First-principles data

| Formula | Space group | Case | Functional | Remark | Result |
|---|---|---|---|---|---|
| Si3N4 | - | recoiling Si atom, β-Si3N4 structure, bonded to 4 N, 182-atom cell at 0 K, kicked about 3° off [-1010], 55° from pointing at a bonded neighbour, on a line that passes 0.9 Å from the N atom 3.2 Å ahead | r2SCAN molecular dynamics | not checked against measurements | stored energy E_stored of the relaxed displacement damage from a primary knock-on atom of 74 eV 16.95 eV |
| ordered Si0.5Ge0.5 | F-43m, no. 216 | PKA on the Si sublattice, bonded to 4 Ge, 144-atom cell at 0 K, kicked about 3° off [111], 3° from pointing at a bonded neighbour, on a line that passes 0.1 Å from the Ge atom 2.4 Å ahead, one trajectory after a recoil of 15.7 eV | RPBE on r2SCAN geometries | not checked against measurements | E_stored (relaxed defect configuration) 5.50 eV |
| HfO2 (hafnium oxide) | - | PKA on the O sublattice, monoclinic baddeleyite structure, axes a < b < c, β = 99°, bonded to 3 Hf, 192-atom cell at 0 K, kicked along [0.79 -1 0.68], 33° from pointing at a bonded neighbour, on a line that passes 1.0 Å from the O atom 2.6 Å ahead | r2SCAN molecular dynamics | not checked against measurements | stored energy E_stored of the relaxed displacement damage from a primary knock-on atom of 29.7 eV 5.11 eV |